Computed values

Calculations on holes in orthorhombic SiSe2 [Ibam] with r2SCAN+SOC yield a Seebeck coefficient S at T = 900 K and doping concentration 1e+18 cm⁻³ of 740 μV/K, a Seebeck coefficient S at T = 900 K and doping concentration 1e+19 cm⁻³ of 542 μV/K, a Seebeck coefficient S at T = 900 K and doping concentration 1e+20 cm⁻³ of 344 μV/K and a Seebeck coefficient S at T = 900 K and doping concentration 1e+21 cm⁻³ of 151 μV/K. With HSE06+SOC, we obtain for conduction-band electrons in O2Se2SnSr2 [C2/m] a Seebeck coefficient S at T = 900 K and doping concentration 1e+18 cm⁻³ of -720 μV/K, a Seebeck coefficient S at T = 900 K and doping concentration 1e+19 cm⁻³ of -523 μV/K, a Seebeck coefficient S at T = 900 K and doping concentration 1e+20 cm⁻³ of -332 μV/K and a Seebeck coefficient S at T = 900 K and doping concentration 1e+21 cm⁻³ of -160 μV/K. With HSE06+SOC, we obtain for holes in Ta2Mo2O11 [R-3m] a Seebeck coefficient S at T = 900 K and doping concentration 1e+18 cm⁻³ of 850 μV/K, a Seebeck coefficient S at T = 900 K and doping concentration 1e+19 cm⁻³ of 651 μV/K, a Seebeck coefficient S at T = 900 K and doping concentration 1e+20 cm⁻³ of 453 μV/K and a Seebeck coefficient S at T = 900 K and doping concentration 1e+21 cm⁻³ of 253 μV/K. With HSE06+SOC, we obtain for hole carriers in dithallium tritelluride [C2/c] a Seebeck coefficient S at T = 900 K and doping concentration 1e+18 cm⁻³ of -89 μV/K, a Seebeck coefficient S at T = 900 K and doping concentration 1e+19 cm⁻³ of 427 μV/K, a Seebeck coefficient S at T = 900 K and doping concentration 1e+20 cm⁻³ of 297 μV/K and a Seebeck coefficient S at T = 900 K and doping concentration 1e+21 cm⁻³ of 127 μV/K. With r2SCAN+SOC, we obtain for hole carriers in AgHfS4Sc [Imma] (remark: The undoped crystal's own electrons and holes change the coefficient by 10 μV/K or more up to 10¹⁸ per cm³ at 900 K, and the second set's often at heavier doping and lower temperature too. Those values hang on the gap, and on giving electrons and holes the same relaxation time. r2SCAN usually makes a gap too narrow. HSE06 gives these bands a gap of 1.55 eV) a Seebeck coefficient S at T = 900 K and doping concentration 1e+18 cm⁻³ of 607 μV/K, a Seebeck coefficient S at T = 900 K and doping concentration 1e+19 cm⁻³ of 492 μV/K, a Seebeck coefficient S at T = 900 K and doping concentration 1e+20 cm⁻³ of 302 μV/K and a Seebeck coefficient S at T = 900 K and doping concentration 1e+21 cm⁻³ of 134 μV/K. Calculations on conduction-band electrons in Nb2O8Sr3 [R-3m] with HSE06+SOC yield a Seebeck coefficient S at T = 900 K and doping concentration 1e+18 cm⁻³ of -536 μV/K, a Seebeck coefficient S at T = 900 K and doping concentration 1e+19 cm⁻³ of -339 μV/K and a Seebeck coefficient S at T = 900 K and doping concentration 1e+20 cm⁻³ of -160 μV/K. With r2SCAN+SOC, we obtain for hole carriers in strontium scandate [Cmcm] a Seebeck coefficient S at T = 900 K and doping concentration 1e+18 cm⁻³ of 854 μV/K, a Seebeck coefficient S at T = 900 K and doping concentration 1e+19 cm⁻³ of 656 μV/K, a Seebeck coefficient S at T = 900 K and doping concentration 1e+20 cm⁻³ of 458 μV/K and a Seebeck coefficient S at T = 900 K and doping concentration 1e+21 cm⁻³ of 261 μV/K. Calculations on conduction-band electrons in Lu2O6W [P2/c] with HSE06+SOC (remark: The electrons are so heavy that they may hop rather than move in bands, which the calculation assumes) yield a Seebeck coefficient S at T = 900 K and doping concentration 1e+18 cm⁻³ of -810 μV/K, a Seebeck coefficient S at T = 900 K and doping concentration 1e+19 cm⁻³ of -611 μV/K, a Seebeck coefficient S at T = 900 K and doping concentration 1e+20 cm⁻³ of -413 μV/K and a Seebeck coefficient S at T = 900 K and doping concentration 1e+21 cm⁻³ of -215 μV/K. With r2SCAN+SOC, we obtain for conduction-band electrons in AlCuGeSe4 [I-4] a Seebeck coefficient S at T = 900 K and doping concentration 1e+18 cm⁻³ of -654 μV/K, a Seebeck coefficient S at T = 900 K and doping concentration 1e+19 cm⁻³ of -462 μV/K, a Seebeck coefficient S at T = 900 K and doping concentration 1e+20 cm⁻³ of -271 μV/K and a Seebeck coefficient S at T = 900 K and doping concentration 1e+21 cm⁻³ of -113 μV/K. Calculations on conduction-band electrons in 1T-hafnium disulfide with r2SCAN+SOC (remark: The undoped crystal's own electrons and holes change the coefficient by 10 μV/K or more up to 10¹⁸ per cm³ at 900 K, and the second set's often at heavier doping and lower temperature too. Those values hang on the gap, and on giving electrons and holes the same relaxation time. r2SCAN usually makes a gap too narrow. HSE06 gives these bands a gap of 1.84 eV) yield a Seebeck coefficient S at T = 900 K and doping concentration 1e+18 cm⁻³ of -749 μV/K, a Seebeck coefficient S at T = 900 K and doping concentration 1e+19 cm⁻³ of -562 μV/K, a Seebeck coefficient S at T = 900 K and doping concentration 1e+20 cm⁻³ of -365 μV/K and a Seebeck coefficient S at T = 900 K and doping concentration 1e+21 cm⁻³ of -177 μV/K. With r2SCAN+SOC, we obtain for holes in CdO [P63mc] (remark: The undoped crystal's own electrons and holes change the coefficient by 10 μV/K or more up to 10¹⁹ per cm³ at 300 K, up to 10²⁰ at 600 K and up to 10²⁰ at 900 K, and the second set's often at heavier doping and lower temperature too. Those values, of which some even have their sign reversed, hang on the gap, and on giving electrons and holes the same relaxation time. r2SCAN usually makes a gap too narrow. HSE06 gives these bands a gap of 1.03 eV) a Seebeck coefficient S at T = 900 K and doping concentration 1e+18 cm⁻³ of -93 μV/K, a Seebeck coefficient S at T = 900 K and doping concentration 1e+19 cm⁻³ of -79 μV/K, a Seebeck coefficient S at T = 900 K and doping concentration 1e+20 cm⁻³ of 135 μV/K and a Seebeck coefficient S at T = 900 K and doping concentration 1e+21 cm⁻³ of 210 μV/K. With r2SCAN+SOC, we obtain for holes in CIPS (CuInP2S6) [Cc] a Seebeck coefficient S at T = 900 K and doping concentration 1e+18 cm⁻³ of 774 μV/K, a Seebeck coefficient S at T = 900 K and doping concentration 1e+19 cm⁻³ of 576 μV/K, a Seebeck coefficient S at T = 900 K and doping concentration 1e+20 cm⁻³ of 378 μV/K and a Seebeck coefficient S at T = 900 K and doping concentration 1e+21 cm⁻³ of 184 μV/K.